DFT results

r2SCAN with HSE06 band edges predicts that vanadium replacing In in bixbyite In2O3 [Ia-3] (on the 24d site with 6 O neighbours at a mean 2.19 Å, with the pure elements as reservoirs) (remark: not checked against measurements) has a formation energy with Fermi level in mid gap of -3.70 eV and a most stable charge with Fermi level in mid gap of 2 e.

r2SCAN+rVV10 predicts that Mo(C6H6)2 adsorbed on a full inhibitor layer of butanethiol (bound by BuSH → C4H9S* + ½ H2; 5.9 per nm²), less one molecule per cell, on clean Mo(110) (1.54 nm² cell) (remark: not checked against measurements; a structure isn't fully relaxed) has a molecular adsorption energy (negative if bound) of -0.54 eV.

rev-vdW-DF2 predicts that the reaction Ir(MeCp)(chd)* → Ir(cyclo[C(CH2)CHCHCHCH])(chd)* + H* on Ir(111) precovered with 1.2 (MeCp) per nm² (1.61 nm² cell, chd: 1,3-cyclohexadiene) (remark: this method missed its lab check on clean surfaces' barriers) has an activation barrier from the adsorbed reactant of 0.72 eV.

rev-vdW-DF2 predicts that RuSi(110) (CsCl prototype, Ru/Si termination) with I on one Si site 2.1 Å deep (remark: this method missed its lab check on pure metals) has a substitution energy (I taken from gaseous HI minus ½ H2, Si returned to solid Si) of 4.88 eV and a segregation energy (from the like site 4.2 Å deep, negative if this site is favored) of -0.04 eV.

PBE0-D3(BJ)/SMD//B3LYP-D4 predicts that OH⁻-induced splitting of GeF3-SnH3 (GeSn model cluster) at its Ge–Sn bond under aqueous conditions (3 further explicit waters, etchant at 1 mol/L, associative path) (remark: this method missed its lab check) has a Gibbs energy of the fourth transition state relative to the separated reactants (H transfer, 25 °C) of 47.6 kJ/mol and a Gibbs energy of the product complex relative to the separated reactants (25 °C) of -36.9 kJ/mol.

r2SCAN with semicore states predicts that the 28 Ga atoms in amorphous In-Ga-Zn-O (In:Ga:Zn = 2:2:1) (defect-free, quenched sample 4) (remark: such values missed their lab check; a learned potential made the glass) has a mean size of the quadrupole coupling C_Q of ⁷¹Ga (over all) of 17.8 MHz, a mean size of the quadrupole coupling C_Q of ⁷¹Ga (over the 21 bonded to 4 O) of 18.4 MHz and a mean size of the quadrupole coupling C_Q of ⁷¹Ga (over the 7 bonded to 5 O) of 16.0 MHz.

DD-RSH-CAM + a hydrogenic model with r2SCAN's band mass gives interstitial Au in α-OSn (remark: an unsure finite-size correction; a lower state may be missing; spin-orbit coupling matters here, and is left out; less sure for a partly filled d or f shell; the host's gap may be too wide; this method missed its lab check) a transition level above valence band (+1/0) of 0.49 eV and a transition level below conduction band (+1/0) of 0.01 eV.

ωB97M-V//ωB97X-D3(BJ) predicts that gaseous Rh(CO)(PF3)⁻ (anion of: carbonyl(trifluorophosphine)rhodium) has a ground-state spin multiplicity of 1.

optB88-vdW//rev-vdW-DF2 gives the reaction Ti(C6H6)2(g) + Si2Cl6(g) + 3 H2(g) → TiSi2(s) + 2 C6H6(g) + 6 HCl(g) (remark: this method missed its lab check, putting depositions too far uphill) an electronic reaction energy of 3.26 eV, a reaction free energy with each gas at 1 bar (200 °C) of 1.17 eV, a reaction free energy with each gas at 1 bar (300 °C) of 0.74 eV and a reaction free energy with each gas at 1 bar (400 °C) of 0.31 eV.

ωB97M-V//ωB97X-D3(BJ) predicts that gaseous CH3CO (name: acetyl radical) (remark: not checked against measurements) has a vertical ionization energy of 8.42 eV and an anion vertical detachment energy of 0.68 eV.

r2SCAN predicts that an O atom (bonded to 4 In; 3.67 Å from the defect) at an O vacancy holding one H (charge +1; as H on metal; the missing O was bonded to 3 In and 1 Zn; nearest metals Zn at 2.2 Å, In at 2.2 Å, In at 2.3 Å, In at 2.3 Å and Zn at 3.4 Å) in amorphous indium zinc oxide with an atomic In:Zn ratio of 2:1 (remark: such values missed their lab check; a learned potential made the glass) has a quadrupole coupling C_Q of ¹⁷O of 3.64 MHz and a field-gradient asymmetry η of 0.77.

rev-vdW-DF2 predicts that SiCl2CH3(ads) → CH3(ads) + SiCl2(ads) on PtSi(011) with Si termination, axes b < a < c (remark: this method missed its lab check) has an activation barrier from the adsorbed reactant of 1.35 eV.

ωB97M-V//r2SCAN+rVV10 gives the reaction GaCl3(g) → GaCl2* + Cl* (dissociative adsorption; GaCl2 goes to the Ga atom and Cl to the As atom) at a threefold atom at the trench's edge and the dimer atom that it bears (bare Ga and bare As) on clean GaAs(001) β2(2×4) (2.55 nm² cell) (remark: not checked against measurements) an adsorption energy before reaction (negative if bound) of -1.68 eV and a reaction energy (from the separated reactants to the product, at the best site found) of -1.11 eV.

ωB97M-V//ωB97X-D3(BJ) predicts that gaseous ZnMe(NSi2H6) (name: (disilylamido)(methyl)zinc) has a root-mean-square radius of the extra electron's orbital in the relaxed anion of 2.3 Å.

ωB97M-V/SMD//B3LYP-D4 predicts that H2PO4⁻-assisted hydrolysis of the Si–N bond in Si(NHSiH3)2(NH2)-NH2 (a silicon nitride cluster model) in aqueous solution (3 further explicit waters, etchant at 1 mol/L, associative path) (remark: this method missed its lab check; ωB97M-V's Si-N barriers are far below those from measured etch rates) has a gas-phase electronic part of the Gibbs energy barrier at 25 °C of 35.1 kJ/mol, a continuum solvation part of the Gibbs energy barrier at 25 °C of 13.5 kJ/mol, a zero-point part of the Gibbs energy barrier at 25 °C of -1.7 kJ/mol, a thermal enthalpy part of the Gibbs energy barrier at 25 °C of -2.7 kJ/mol and an entropic (-TΔS) part of the Gibbs energy barrier at 25 °C of 6.1 kJ/mol.

HSE06 on r2SCAN geometries gives P42/mnm SnO2 with [Ta_Sn] = 1.1×10²¹ cm⁻³ (4.17% of Sn sites) (periodic array of neutral dopants, at the undoped r2SCAN lattice, no spin-orbit coupling) (remark: not checked against measurements; the Fermi level is uncertain) a Fermi level above the conduction band edge of 1.303 eV.

PBEsol predicts that polar orthorhombic (Pca21) HfO2 with Zr on 75% of the cation sites, with the dopants filling adjacent cation planes in turn, normal to the polar phase's a axis (stress-free, Zr24Hf8O64 cell, lowest unconstrained path found for polarization reversal in 32 formula units) (remark: not checked against measurements) has a switching barrier of 48.6 meV per formula unit.

rev-vdW-DF2//r2SCAN+rVV10 gives the reaction O-H* + MoOF4 → O-MoOF3* + HF on methylated a-SiO2 representing SiOCH, with surface densities of 2.8 nm⁻² for Si-CH3 and 1.4 nm⁻² for OH (1.45 nm² cell) (remark: not checked against measurements; one patch of a glass that a learned potential made; the slab may have a lower form) a reaction energy (from the separated reactants to the adsorbed products) of -0.47 eV, a reaction energy (from the separated reactants to the separated products) of -0.02 eV and a desorption energy of the gaseous product of 0.46 eV.

scalar-relativistic CCSD(T) predicts that an isolated Sc⁰–Cu⁰ atom pair (lowest electronic state found, relative to the separate atoms) (remark: not checked against measurements) has an interaction energy (2 Å apart) of -0.286 eV and an interaction energy (2.2 Å apart) of -1.051 eV.

PBEsol gives FeB-type SiTi [Pnma] (remark: not checked against measurements) a product ρλ of resistivity and mean free path (constant mean free path, along a) of 30.7 ×10⁻¹⁶ Ω m², a product ρλ of resistivity and mean free path (constant mean free path, along b) of 28.8 ×10⁻¹⁶ Ω m², a product ρλ of resistivity and mean free path (constant mean free path, along c) of 30.1 ×10⁻¹⁶ Ω m² and a product ρλ of resistivity and mean free path (constant mean free path, averaged over directions) of 29.8 ×10⁻¹⁶ Ω m².

r2SCAN+rVV10 predicts that the band of the wag of CH2 bonded to C and Zn (mixed with the rock of CH3 bonded to C; one mode per cell) at the reacting site after the step O-H* + ZnEt2 → O-ZnEt* + C2H6 on hydroxylated monoclinic HfO2(-111), with 2.3 terminal OH and 2.3 bridging OH per nm² (1.3 nm² cell) (remark: not checked against measurements; the product may have lower forms) has an infrared intensity (per cell, field normal to the surface) of 1.4 km/mol.

r2SCAN+rVV10//rev-vdW-DF2 gives Al3Sc(111) slab with Al/Sc termination carrying adsorbed Al(acac)Cl2 (acac: acetylacetonate) (remark: the same calculation in rev-vdW-DF2 missed its lab check on binding energies) a harmonic free energy of adsorption at 10 Pa (200 °C) of -0.45 eV, a harmonic free energy of adsorption at 10 Pa (300 °C) of -0.14 eV and a harmonic free energy of adsorption at 10 Pa (400 °C) of 0.16 eV.

HSE06 (partly with r2SCAN force constants) + T-matrix and Boltzmann transport gives a substitutional Nb atom in Si-I (charge +1, Nb relaxed off the site, no free-carrier scattering) (remark: the same calculation in r2SCAN missed its lab check on dopants that give free carriers; from a small supercell, whose images affect the defect strongly) a threshold defect concentration (lowering the lattice thermal conductivity at 300 K by 10%) of 2.8e+18 cm⁻³ and a threshold defect concentration (lowering the lattice thermal conductivity at 300 K by 50%) of 5.2e+19 cm⁻³.

B3LYP-D4/C-PCM predicts that the second transition state in the aqueous cleavage of the Si-O bond of Si(OSiH3)3-OH (a cluster model of SiO2) by HF with acetic acid (3 further explicit waters, etchant at 1 mol/L, its parts already together, associative path; at this point: H transfer) has a Si-O distance (bond to the leaving group) of 1.703 Å and a magnitude of the imaginary frequency of 471 cm-1.